Simulation summary

DFT (PBEsol) gives the (11-20) surface of NaPrS2 (R-3m) (6.1 Å film) a surface energy per unit area of 0.9 J m-2.
PBEsol+D3(BJ) predicts that CsRbHCl (R3m) has a calculated VBM–CBM gap of 3.3 eV.
HSE06 hybrid DFT predicts that N_O (site 3 of 3) in ZnCa3O4 (Pmn2_1) (1 in 16) has a calculated occupied-unoccupied gap of 2.321 eV, a total spin moment per cell of 1 μB and a maximum local spin moment of 0.706 μB.
DFT (PBEsol) gives TaWMo4 (Cmmm) a bulk elastic modulus of 278 GPa.